DFT results

formula & system & method & remark & result \\
\hline
hydroxylated monoclinic ZrO2(-111), with 4.5 bridging OH per nm², carrying the product of Ru(chd)(CO)3 → Ru(chd)(CO)2* + CO & reaction Ru(chd)(CO)2* + H2 → Ru(chd)(CO)2(H2) (which leaves the surface), A = 1.33 nm², P = 10 Pa & transition-state theory on r2SCAN+rVV10 & not checked against measurements & Arrhenius activation energy of the reaction from the adsorbed state at 250 °C 0.76 eV; log10 of the forward prefactor in s⁻¹ at 250 °C, with the adsorbed state as the initial state 12.4; log10 of the surface reaction rate constant relative to the adsorbed state, k in s⁻¹, T = 250 °C 5.1; log10(k$_{rev}$/s⁻¹) at 250 °C 9.7; −k$_B$ d ln k$_{des}$/d(1/T) of the gaseous product at 250 °C 0.61 eV; log10 A (s⁻¹) for desorption of the gaseous product at 250 °C 17.7 \\
amorphous HfO2 with 6.7 OH per nm² & reaction O-H* + InCp → O-In* + CpH (InCp = (cyclopentadienyl)indium) at a full inhibitor layer of (dimethylamino)trimethylsilane (bound by SiMe3(NMe2) + H* → SiC3H9* + C2H7N; 2.5 per nm²), less one molecule per cell,, 1.19 nm² cell, gas at 10 Pa & transition-state theory on HSE06-D3(BJ)//r2SCAN+rVV10 & not checked against measurements; one patch of a glass that a learned potential made; with estimated vibrations & Arrhenius activation energy of the reaction from the adsorbed state at 250 °C 0.77 eV; log10 of the surface reaction rate constant relative to the adsorbed state, k in s⁻¹, T = 250 °C 5.3; log10(k$_{rev}$/s⁻¹) at 250 °C 7.6; −k$_B$ d ln k$_{des}$/d(1/T) of the gaseous product at 250 °C 0.41 eV; log10 of the desorption rate constant of the gaseous product in s⁻¹ at 250 °C 12.0; log10 γ (γ = reaction probability per collision) at 250 °C -3.1 \\
amorphous Al$_2$O$_3$ slab terminated by 7.2 F per nm² & reaction Hf(NEtMe)4 → Hf(NEtMe)3* + NEtMe* (Hf(NEtMe)4 = tetrakis(ethylmethylamido)hafnium), A = 2.22 nm², P = 10 Pa & transition-state theory on HSE06-D3(BJ)//r2SCAN+rVV10 & r2SCAN+rVV10 missed its lab check on sticking probabilities; includes a rearrangement of the surface; one patch of a glass that a learned potential made; the slab has a lower form & Arrhenius activation energy of the reaction from the adsorbed state at 250 °C 0.77 eV; log10 of the surface reaction rate constant relative to the adsorbed state, k in s⁻¹, T = 250 °C 5.3 \\
amorphous Si3N4 with 4.3 NH2 and 4.3 NH per nm² & reaction C8H18O3P* + H2O → OctPO3H2 + OH* at a full inhibitor layer of octylphosphonic acid (bound by OctPO3H2 + NH2* → PC8H18O3* + NH3; 4.3 per nm²), 1.16 nm² cell, gas at 10 Pa & transition-state theory on ωB97M-V//r2SCAN+rVV10 & r2SCAN+rVV10 missed its lab check on layers' densities and losses; its edge-sharing tetrahedra may be unusually reactive; one patch of a glass that a learned potential made; the slab has a lower form & Arrhenius activation energy of the reaction from the adsorbed state at 250 °C 1.26 eV; log10 of the surface reaction rate constant relative to the adsorbed state, k in s⁻¹, T = 250 °C 1.2; log10(k$_{rev}$/s⁻¹) at 250 °C 2.7; −k$_B$ d ln k$_{des}$/d(1/T) of the gaseous product at 250 °C 2.09 eV; log10 of the desorption rate constant of the gaseous product in s⁻¹ at 250 °C 1.8; log10 γ (γ = reaction probability per collision) at 250 °C -15.3 \\